r²SCAN gives tetragonal Pb$_{2}$HgLi (space group P4/mmm, No. 123) an atomic volume of 25.4 Å³ per atom.